| compound | space group | case | functional | remark | result |
|---|---|---|---|---|---|
| an adlayer of atomic F on Al-terminated NiAl(100) | - | 1.0 nm² cell | r2SCAN+rVV10//rev-vdW-DF2 | not checked against measurements; may be far too high, as forms that rebuild the surface were set aside | mean formation energy per adsorbate (20.1 per nm², against F2(g)) -4.62 eV |
| individual S atom on an uncovered AlN(101̄0) substrate | - | - | HSE06//r2SCAN+rVV10 | the same calculation in r2SCAN+rVV10 missed its lab check on barriers | hopping diffusion barrier in the easiest direction 1.684 eV; hopping diffusion barrier in the second easiest direction 1.684 eV |
| β-Si₃N₄(0001) with surface densities of 6.0 nm⁻² for NH₂ and 6.0 nm⁻² for NH | - | band of the symmetric N-H stretch of weakly hydrogen-bonded NH2 bonded to Si (5 modes per cell) at the reacting site before the step Ru(dmbd)(CO)3 → Ru(dmbd)(CO)2* + CO (dmbd = 2,3-dimethylbutadiene), A_cell = 1.5 nm² | PBEsol | such values missed their lab check in r2SCAN+rVV10 | harmonic wavenumber (intensity-weighted mean) 3367 cm-1 |
| hydroxylated anatase TiO₂(001) surface (4.7 terminal OH/nm²) | - | band of the Ti-O stretch of OH bonded to Ti (the lower in wavenumber of 2 such; 3 modes per cell), A_cell = 1.3 nm² | r2SCAN+rVV10 | such values missed their lab check in r2SCAN+rVV10; the real surface's full reconstruction is left out | harmonic wavenumber (intensity-weighted mean) 650 cm-1; harmonic wavenumber with D in place of H 632 cm-1 |
| Ga-Zn-O in the amorphous phase (Ga:Zn at. ratio 1:1) | - | O atom (bonded to 4 Zn; 2.95 Å from the defect) at an O vacancy (charge 0; the missing O was bonded to 2 Ga and 2 Zn; nearest metals Ga at 1.2 Å, Ga at 1.6 Å, Zn at 2.4 Å, Zn at 2.4 Å and Zn at 3.4 Å) | r²SCAN | not checked against measurements; a learned potential made the glass; with the core hole its sign may differ | initial-state O 1s binding-energy shift (relative to its element's mean in the defect-free film) -0.21 eV; initial-state O 1s binding-energy shift (relative to the same atom without the defect) 0.18 eV |
| the reaction HfCp2Cl2* + H* → HfCpCl2* + CpH* on Hf/N-terminated HfN(100) | - | - | r2SCAN+rVV10//rev-vdW-DF2 | the same calculation in rev-vdW-DF2 missed its lab check; a lower minimum lies just before the saddle; only an estimate, as no saddle converged | activation barrier from the separately adsorbed reactants 1.11 eV |
| 2H-tungsten disulfide | P6₃/mmc, hexagonal | Cl_S defect, spin state with total moment 0 μB for defect charge +1 and 1 μB for defect charge 0 | DD-r2SCAN | such values missed their lab check | vertical photoionization energy (electron release from charge 0) 0.80 eV; vertical emission energy if radiative (hole capture at charge 0) 0.71 eV |
| HfSiO₄ (hafnium silicate) | I4₁/amd, tetragonal | (P_Si–F_O) defect complex, minimum-energy configuration at every charge state | HSE06 | the pair may not be bound; not checked against measurements | lowest principal value of the elastic dipole (positive if it expands the crystal) (charge +2, Fermi level at the valence band top) -0.4 eV; middle principal value of the elastic dipole (positive if it expands the crystal) (charge +2, Fermi level at the valence band top) 1.1 eV; highest principal value of the elastic dipole (positive if it expands the crystal) (charge +2, Fermi level at the valence band top) 5.4 eV |
| AlH3(N(CH3)3) adsorbed on Al-terminated RuAl(100) precovered with 2.5 Me-amd per nm² | - | 1.61 nm² cell, Me-amd: N,N'-dimethylacetamidinate | rev-vdW-DF2 | - | shortest bond from adsorbate Al to surface Al 2.64 Å; shortest bond from adsorbate Al to surface Ru 2.70 Å; shortest bond from adsorbate H to surface Al 1.74 Å; Al-N bond length within the adsorbate 2.23 Å; C-N bond length within the adsorbate 1.48 Å; longest Al-H bond length within the adsorbate 1.81 Å |
| Ir(111), with a quarter layer of O in fcc hollows (2×2) | - | F atom (bonded to Si, and to Ir of the surface) of intact adsorbed SiMe3F, coverage 0.98 per nm² | r2SCAN on r2SCAN+rVV10 geometries | - | Bader charge of F (ground state) -0.85 e; Bader charge of F (with the core hole, counting its charge) -0.08 e; adsorbate's gain of Bader electrons with the core hole (which overstates the charge transfer) 0.17 |
| hydroxylated α-cristobalite SiO₂(101) (single silanols, 4.9 OH/nm²) | - | band of the O-H stretch of weakly hydrogen-bonded OH bonded to Si (the lower in wavenumber of 2 such; 2 modes per cell) at the reacting site after the step O-H* + RuCpEt(CO)2 → O-Ru(C5H5)(CO)2* + C2H6, A_cell = 1.6 nm² | rev-vdW-DF2 | the product may have lower forms | mean length of the stretching bonds 0.977 Å |
| aqueous oxidation of the Si-As bond of SiH2(OH)-AsH2 (a cluster model of arsenic-doped silicon) by peracetic acid with HF | - | 3 further explicit H2O molecules, [etchant] 1 M, preassociated, alternative path, multistep oxidation pathway | PBE0-D3(BJ)/SMD//B3LYP-D4 | this method missed its lab check; rough, as a constrained structure stands in for a saddle | Gibbs energy barrier at 25 °C (largest rise from the reactants or any minimum reached first) 66.2 kJ/mol |